Calculated properties

At the DFT-HSE06 level, a C atom (bonded to 1 H at 1.09 Å and 3 Si at 1.99 to 2.01 Å; 0.5 Å into the amorphous SiO2 from the interface at the Si face (0001) of 4H-SiC) in a stack of SiO2 on polar 4H-SiC surfaces (remark: one small model of the interface) shows a ground-state IAO charge of C of -0.78 e.